According to SCAN, YAgSi (P-62m) (remark: doubtful: it includes the strain energy of another functional's geometry) has a formation energy of -0.67 eV per atom.
According to HSEsol, Mg5Y (P4/mmm) has a density of states within about 0.2 eV of the Fermi level of 0.359 states/eV per atom.
According to SevenNet-0 (machine-learned potential), Hf5Mn4Ru (P4/mmm) has a lowest optical phonon at the zone centre (negative if imaginary) of 25.06 cm⁻¹.
At the r²SCAN level, La4AsSe2S (Fmmm) shows a density of 6.083 g/cm³, a mean distance to the nearest neighbour of 3.003 Å, a lattice constant a of 8.606 Å, a lattice constant b of 12.14 Å, a lattice constant c of 17.15 Å and a mean distance from the As site to its 6 nearest neighbours of 3.014 Å.
According to DFT-LDA, CaO2 (I4/mmm) has a volume of 11.2 Å³ per atom.
According to rev-vdW-DF2, WMo3Se8 (P-6m2) (-3% biaxial strain in the (0001) plane) has a volume of 19.6 Å³ per atom.
According to SCAN, AgIrRh4Ni2Al8 (Imm2) has a density of states within about 0.4 eV of the Fermi level of 0.410 states/eV per atom.
At the GGA-PBEsol level, SnZrVS6 (P3m1) shows a magnetic moment of 0.11 μB per atom.
At the PET-OMat-S (machine-learned potential) level, Ag2CuIn2 (C2/m) shows a shear modulus (Hill average) of 15.23 GPa, a Young's modulus (Hill average) of 42.70 GPa, a Poisson's ratio (Hill average) of 0.402, a longitudinal speed of sound in a polycrystal of 3.217 km/s, a transverse speed of sound in a polycrystal of 1.304 km/s and an elastic Debye temperature of 165.1 K.
According to r²SCAN, MoCo2Ti (I4/mmm) (at 10 GPa) has a lattice constant a of 3.743 Å, a lattice constant c of 6.971 Å, a density of 8.898 g/cm³, a mean distance to the nearest neighbour of 2.557 Å and a shortest distance from Mo to another atom of 2.557 Å.
At the r²SCAN level, ScCu3O6 (Cmmm) shows a density of states within about 0.2 eV of the Fermi level of 0.653 states/eV per atom.
According to GGA-PBEsol, CuPt2NiAl4 (Cmmm) has a density of states within about 0.2 eV of the Fermi level of 0.298 states/eV per atom.